Calculated properties

* C4H9NO4Te (Pc, No. 7): r²SCAN+D4 formation energy from the elements -0.58 eV per atom
* C2H5N3S3 (Cc, No. 9): r²SCAN+rVV10 (remark: doubtful: it includes the strain energy of another functional's geometry) formation energy from the elements -0.02 eV per atom